Task: estimate the SevenNet-l3i5 (machine-learned potential) result for Cu4AlGa3O8 [P-3m1].
Answer: elastic stiffness constant C44 30.73 GPa, polycrystalline Poisson's ratio ν (Hill average) 0.334, speed of sound (longitudinal, polycrystalline) 6.378 km/s, vt (polycrystal) 3.185 km/s and ΘD (elastic) 477.6 K

Q: What does PET-OMat-S (machine-learned potential) give for Li2MgMnPd4 [#166]?
A: The elastic stiffness constant C44 is 29.89 GPa, the polycrystalline Poisson's ratio ν (Hill average) is 0.334, the speed of sound (longitudinal, polycrystalline) is 4.327 km/s, the vt (polycrystal) is 2.162 km/s and the ΘD (elastic) is 295.7 K.

Q: What does PET-OMat-S (machine-learned potential) give for HgBe2STe2 [#156]?
A: The elastic stiffness constant C44 is 22.59 GPa and the polycrystalline Poisson's ratio ν (Hill average) is 0.350.

Task: estimate the MACE-MPA-0+D3(BJ) (machine-learned potential) result for Ge5SiN8 [#166].
Answer: elastic stiffness constant C44 155.0 GPa, polycrystalline Poisson's ratio ν (Hill average) 0.189, Vickers hardness (empirical model) 25.89 GPa, speed of sound (longitudinal, polycrystalline) 8.512 km/s, vt (polycrystal) 5.272 km/s and ΘD (elastic) 812.2 K

Task: estimate the SevenNet-0 (machine-learned potential) result for Cr2WTa3C6 [#143].
Answer: elastic stiffness constant C44 54.06 GPa, polycrystalline Poisson's ratio ν (Hill average) 0.428, speed of sound (longitudinal, polycrystalline) 5.036 km/s, vt (polycrystal) 1.789 km/s and ΘD (elastic) 271.9 K

Q: What does MACE-MPA-0 (machine-learned potential) give for TiTa8AlC6 [P-6m2]?
A: The elastic stiffness constant C44 is 91.02 GPa.

Task: estimate the PET-OMAD-S (machine-learned potential) result for Li9Ge4 [P63/mmc].
Answer: elastic stiffness constant C44 20.40 GPa, polycrystalline Poisson's ratio ν (Hill average) 0.213, speed of sound (longitudinal, polycrystalline) 4.771 km/s, vt (polycrystal) 2.882 km/s and ΘD (elastic) 382.8 K

Q: What does PBEsol give for Cs2HgS [#225]?
A: The elastic stiffness constant C44 is 11.95 GPa, the polycrystalline Poisson's ratio ν (Hill average) is 0.297, the speed of sound (longitudinal, polycrystalline) is 2.243 km/s, the vt (polycrystal) is 1.205 km/s and the ΘD (elastic) is 122.0 K.

Task: estimate the rigid-ion Morse (force field) result for ZnSnO3 [#155].
Answer: elastic stiffness constant C44 74.48 GPa, polycrystalline Poisson's ratio ν (Hill average) 0.296, speed of sound (longitudinal, polycrystalline) 6.138 km/s, vt (polycrystal) 3.305 km/s and ΘD (elastic) 491.9 K

Task: estimate the PET-OMAD-S (machine-learned potential) result for Al2Mo [P-3m1].
Answer: elastic stiffness constant C44 79.70 GPa, polycrystalline Poisson's ratio ν (Hill average) 0.285, speed of sound (longitudinal, polycrystalline) 6.825 km/s, vt (polycrystal) 3.743 km/s and ΘD (elastic) 504.9 K

Task: estimate the PET-MAD-S 1.6 (machine-learned potential) result for In3AlSb2As2 [R3m].
Answer: elastic stiffness constant C44 22.31 GPa, polycrystalline Poisson's ratio ν (Hill average) 0.291, Vickers hardness (empirical model) 3.713 GPa, speed of sound (longitudinal, polycrystalline) 3.974 km/s, vt (polycrystal) 2.158 km/s and ΘD (elastic) 230.5 K

Q: What does MACE-MPA-0 (machine-learned potential) give for YScN2 [#123]?
A: The elastic stiffness constant C44 is 149.0 GPa.

Task: estimate the MACE-MPA-0 (machine-learned potential) result for Mg2Cu3O5 [#119].
Answer: elastic stiffness constant C44 43.48 GPa

Task: estimate the MACE-MPA-0 (machine-learned potential) result for YSc2Al2N5 [#166].
Answer: elastic stiffness constant C44 121.1 GPa, polycrystalline Poisson's ratio ν (Hill average) 0.248, speed of sound (longitudinal, polycrystalline) 8.924 km/s, vt (polycrystal) 5.165 km/s and ΘD (elastic) 769.9 K

Q: What does PBE give for Ca2Sb [I4/mmm] (remark: doubtful)?
A: The elastic stiffness constant C44 is 23.52 GPa, the polycrystalline Poisson's ratio ν (Hill average) is 0.205, the speed of sound (longitudinal, polycrystalline) is 4.437 km/s, the vt (polycrystal) is 2.704 km/s and the ΘD (elastic) is 280.1 K.

Task: estimate the PBEsol result for InGaSb2 [#156] (lattice parameters set to InAlSb2 values).
Answer: elastic stiffness constant C44 19.75 GPa, polycrystalline Poisson's ratio ν (Hill average) 0.271, speed of sound (longitudinal, polycrystalline) 3.691 km/s, vt (polycrystal) 2.070 km/s and ΘD (elastic) 216.4 K